1. PuMgSbI in R-3m: r²SCAN+rVV10 volume 33 Å³ per atom
2. Mg<sub>3</sub>MoN<sub>4</sub> in C2/m: r²SCAN mean Bader charge (Mg) 1.72 e, mean Bader charge (Mo) 2.26 e, mean Bader charge (N) -1.85 e